First-principles data

With DFT (r2SCAN), we obtain for an O atom (bonded to 3 Ga; 2.09 Å from the defect) at an O vacancy holding one H (charge -1; as H on metal; the missing O was bonded to 3 Ga; nearest metals Ga at 1.4 Å, Ga at 1.7 Å, Ga at 2.1 Å, Ga at 3.1 Å and Ga at 3.5 Å) in amorphous Ga2O3 (remark: not checked against measurements; a learned potential made the glass; metals trap two of the electrons; without the cell's charged background, about 0.2 eV higher per unit of positive charge; with the core hole its sign may differ) an initial-state O 1s core-level shift (CLS) from the mean O binding energy in the defect-free film of -0.29 eV and an O 1s binding energy shift in the initial-state approximation, relative to the same atom without the defect of 0.27 eV.
Calculations on an O atom (bonded to 3 In; 2.82 Å from the defect) at an O vacancy (charge +2; the missing O was bonded to 4 In; nearest metals In at 2.2 Å, In at 2.6 Å, In at 2.7 Å, In at 2.8 Å and In at 3.6 Å) in amorphous In2O3 with DFT (r2SCAN) (remark: not checked against measurements; a learned potential made the glass; includes a lasting rearrangement of the glass; without the cell's charged background, about 0.2 eV higher per unit of positive charge; with the core hole its sign may differ) yield an initial-state O 1s core-level shift (CLS) from the mean O binding energy in the defect-free film of 0.06 eV and an O 1s binding energy shift in the initial-state approximation, relative to the same atom without the defect of 0.36 eV.
Calculations on an O atom (bonded to 2 In and 1 Zn; to 3 In and 1 Zn without the defect; 3.69 Å from the defect) at an O vacancy holding one H (charge -1; as H on metal; the missing O was bonded to 2 In and 2 Zn; nearest metals In at 1.7 Å, Zn at 1.9 Å, In at 2.1 Å, Zn at 2.4 Å and Ga at 3.4 Å) in InGaZnO4 (amorphous, quench rate = 3 K/ps) with DFT (r2SCAN) (remark: not checked against measurements; a learned potential made the glass; it may ionize in a larger cell; metals trap two of the electrons, and in HSE06 such forms are almost never as stable as charge +1; without the cell's charged background, about 0.2 eV higher per unit of positive charge; with the core hole its sign may differ) yield an initial-state O 1s core-level shift (CLS) from the mean O binding energy in the defect-free film of -1.00 eV and an O 1s binding energy shift in the initial-state approximation, relative to the same atom without the defect of -0.39 eV.
Calculations on an O atom (bonded to 1 In and 3 Zn; 3.53 Å from the defect) at an O vacancy (charge 0; the missing O was bonded to 1 In and 3 Zn; nearest metals Zn at 1.6 Å, Zn at 2.1 Å, Zn at 2.3 Å, In at 2.6 Å and Zn at 3.3 Å) in In-Zn-O in the amorphous phase (In:Zn at. ratio 1:5) with DFT (r2SCAN) (remark: not checked against measurements; a learned potential made the glass; with the core hole its sign may differ) yield an initial-state O 1s core-level shift (CLS) from the mean O binding energy in the defect-free film of -0.01 eV and an O 1s binding energy shift in the initial-state approximation, relative to the same atom without the defect of -0.04 eV.
With DFT (r2SCAN), we obtain for an O atom (bonded to 2 In and 2 Zn; 3.71 Å from the defect) at an O vacancy holding one H (charge +1; as H on metal; the missing O was bonded to 3 In and 1 Zn; nearest metals In at 2.1 Å, In at 2.2 Å, In at 2.5 Å, Zn at 2.7 Å and In at 3.6 Å) in amorphous In-Zn oxide (In:Zn = 2:1) (remark: not checked against measurements; a learned potential made the glass; includes a lasting rearrangement of the glass; without the cell's charged background, about 0.2 eV higher per unit of positive charge; with the core hole its sign may differ) an initial-state O 1s core-level shift (CLS) from the mean O binding energy in the defect-free film of -0.42 eV and an O 1s binding energy shift in the initial-state approximation, relative to the same atom without the defect of -0.05 eV.
With DFT (r2SCAN), we obtain for an O atom (bonded to 2 Ga and 1 Zn; 3.32 Å from the defect) at an O vacancy holding two H (charge 0; as two H on metals; the missing O was bonded to 1 Ga and 2 Zn; nearest metals Ga at 1.8 Å, Zn at 2.0 Å, Zn at 2.1 Å, Zn at 2.8 Å and Zn at 3.7 Å) in Ga-Zn-O in the amorphous phase (Ga:Zn at. ratio 1:1) (remark: not checked against measurements; a learned potential made the glass; with the core hole its sign may differ) an initial-state O 1s core-level shift (CLS) from the mean O binding energy in the defect-free film of -0.68 eV and an O 1s binding energy shift in the initial-state approximation, relative to the same atom without the defect of 0.12 eV.
Calculations on an O atom (bonded to 4 In; 3.91 Å from the defect) at an O vacancy (charge +2; the missing O was bonded to 3 In and 1 Zn; nearest metals Zn at 2.1 Å, In at 2.4 Å, In at 2.5 Å, In at 2.6 Å and In at 3.1 Å) in In-Zn-O in the amorphous phase (In:Zn at. ratio 5:1) with DFT (r2SCAN) (remark: not checked against measurements; a learned potential made the glass; without the cell's charged background, about 0.2 eV higher per unit of positive charge; with the core hole its sign may differ) yield an initial-state O 1s core-level shift (CLS) from the mean O binding energy in the defect-free film of 0.63 eV and an O 1s binding energy shift in the initial-state approximation, relative to the same atom without the defect of -0.04 eV.
With DFT (r2SCAN), we obtain for an O atom (bonded to 2 In and 2 Zn; 3.02 Å from the defect) at an O vacancy (charge 0; the missing O was bonded to 1 Ga and 3 Zn; nearest metals Zn at 1.2 Å, Ga at 1.9 Å, Zn at 2.3 Å, Zn at 2.6 Å and Zn at 3.6 Å) in In-Ga-Zn oxide (amorphous, 2:1:2 metal atomic ratio) (remark: not checked against measurements; a learned potential made the glass; with the core hole its sign may differ) an initial-state O 1s core-level shift (CLS) from the mean O binding energy in the defect-free film of -0.67 eV and an O 1s binding energy shift in the initial-state approximation, relative to the same atom without the defect of -0.05 eV.
With DFT (r2SCAN), we obtain for an O atom (bonded to 1 In and 2 Ga; 3.48 Å from the defect) at an O vacancy holding one H (charge -1; as H on metal; the missing O was bonded to 2 In and 1 Ga; nearest metals Ga at 1.6 Å, In at 1.9 Å, In at 2.4 Å, In at 3.1 Å and Ga at 3.1 Å) in In-Ga-O in the amorphous phase (In:Ga at. ratio 2:1) (remark: not checked against measurements; a learned potential made the glass; metals trap two of the electrons, and in HSE06 such forms are almost never as stable as charge +1; without the cell's charged background, about 0.2 eV higher per unit of positive charge; with the core hole its sign may differ) an initial-state O 1s core-level shift (CLS) from the mean O binding energy in the defect-free film of 0.39 eV and an O 1s binding energy shift in the initial-state approximation, relative to the same atom without the defect of -0.26 eV.
Calculations on an O atom (bonded to 4 In; 2.59 Å from the defect) at an O vacancy (charge +2; the missing O was bonded to 3 In and 2 Zn; nearest metals In at 2.3 Å, Zn at 2.5 Å, In at 2.5 Å, Zn at 2.5 Å and In at 2.6 Å) in amorphous In-Ga-Zn oxide (In:Ga:Zn = 4:1:1) with DFT (r2SCAN) (remark: not checked against measurements; a learned potential made the glass; includes a lasting rearrangement of the glass; without the cell's charged background, about 0.2 eV higher per unit of positive charge; with the core hole its sign may differ) yield an initial-state O 1s core-level shift (CLS) from the mean O binding energy in the defect-free film of 0.50 eV and an O 1s binding energy shift in the initial-state approximation, relative to the same atom without the defect of 0.15 eV.
Calculations on an O atom (bonded to 1 In, 2 Ga and 1 Zn; to 1 In, 1 Ga and 1 Zn without the defect; 2.41 Å from the defect) at interstitial H (charge -1; as H on metal; nearest metals Zn at 1.7 Å, Zn at 1.7 Å, Ga at 2.6 Å, Ga at 3.1 Å and In at 3.3 Å) in In-Ga-Zn oxide (amorphous, 1:4:1 metal atomic ratio) with DFT (r2SCAN) (remark: not checked against measurements; a learned potential made the glass; usually not the lowest form at this charge; without the cell's charged background, about 0.2 eV higher per unit of positive charge; with the core hole its sign may differ) yield an initial-state O 1s core-level shift (CLS) from the mean O binding energy in the defect-free film of 0.13 eV and an O 1s binding energy shift in the initial-state approximation, relative to the same atom without the defect of -0.05 eV.
With DFT (r2SCAN), we obtain for an O atom (bonded to 2 In and 1 Ga; 1.74 Å from the defect) at interstitial H (charge -1; as a hydroxyl; nearest metals Ga at 2.4 Å, In at 2.4 Å, In at 2.5 Å, In at 2.7 Å and In at 3.5 Å) in In-Ga-O in the amorphous phase (In:Ga at. ratio 3:1) (remark: not checked against measurements; a learned potential made the glass; metals trap two of the electrons, and in HSE06 such forms are almost never as stable as charge +1; includes a lasting rearrangement of the glass; without the cell's charged background, about 0.2 eV higher per unit of positive charge; with the core hole its sign may differ) an initial-state O 1s core-level shift (CLS) from the mean O binding energy in the defect-free film of 0.09 eV and an O 1s binding energy shift in the initial-state approximation, relative to the same atom without the defect of 0.15 eV.
With DFT (r2SCAN), we obtain for an O atom (bonded to 2 Ga and 1 Zn; 3.95 Å from the defect) at an O vacancy holding one H (charge +1; as H on metal; the missing O was bonded to 1 In, 1 Ga and 2 Zn; nearest metals Ga at 1.8 Å, Zn at 2.2 Å, In at 2.5 Å, Zn at 2.9 Å and Ga at 3.2 Å) in In-Ga-Zn oxide (amorphous, 1:1:2 metal atomic ratio) (remark: not checked against measurements; a learned potential made the glass; without the cell's charged background, about 0.2 eV higher per unit of positive charge; with the core hole its sign may differ) an initial-state O 1s core-level shift (CLS) from the mean O binding energy in the defect-free film of 0.16 eV and an O 1s binding energy shift in the initial-state approximation, relative to the same atom without the defect of -0.06 eV.
Calculations on an O atom (neighbours Ga at 1.86 Å (which has 4 O), In at 2.19 Å (5 O), In at 2.21 Å (6 O), In at 2.45 Å (6 O); 2.72 Å from the defect) at interstitial H (charge -1; as H on metal; nearest metals In at 1.8 Å, In at 2.1 Å, In at 3.1 Å, Ga at 3.3 Å and Ga at 3.3 Å) in In-Ga-O in the amorphous phase (In:Ga at. ratio 1:1) with DFT (r2SCAN) (remark: not checked against measurements; a learned potential made the glass; usually not the lowest form at this charge; includes a lasting rearrangement of the glass; without the cell's charged background, about 0.2 eV higher per unit of positive charge; with the core hole its sign may differ) yield an initial-state O 1s core-level shift (CLS) from the mean O binding energy in the defect-free film of 0.11 eV and an O 1s binding energy shift in the initial-state approximation, relative to the same atom without the defect of 0.23 eV.
Calculations on an O atom (bonded to 2 Ga and 1 Zn; 2.66 Å from the defect) at an O vacancy (charge +2; the missing O was bonded to 3 Ga; nearest metals Ga at 2.2 Å, Ga at 2.5 Å, Ga at 2.6 Å, Ga at 3.1 Å and Zn at 3.1 Å) in Ga-Zn-O in the amorphous phase (Ga:Zn at. ratio 5:1) with DFT (r2SCAN) (remark: not checked against measurements; a learned potential made the glass; without the cell's charged background, about 0.2 eV higher per unit of positive charge; with the core hole its sign may differ) yield an initial-state O 1s core-level shift (CLS) from the mean O binding energy in the defect-free film of 0.35 eV and an O 1s binding energy shift in the initial-state approximation, relative to the same atom without the defect of 0.04 eV.
With DFT (r2SCAN), we obtain for an O atom (bonded to 4 In; 3.27 Å from the defect) at interstitial H (charge -1; as H on metal; nearest metals In at 1.8 Å, In at 2.2 Å, In at 2.8 Å, Ga at 3.6 Å and In at 3.6 Å) in In-Ga-Zn oxide (amorphous, 3:1:1 metal atomic ratio) (remark: not checked against measurements; a learned potential made the glass; the structure isn't a minimum in HSE06; usually not the lowest form at this charge; includes a lasting rearrangement of the glass; without the cell's charged background, about 0.2 eV higher per unit of positive charge; with the core hole its sign may differ) an initial-state O 1s core-level shift (CLS) from the mean O binding energy in the defect-free film of -0.05 eV and an O 1s binding energy shift in the initial-state approximation, relative to the same atom without the defect of -0.06 eV.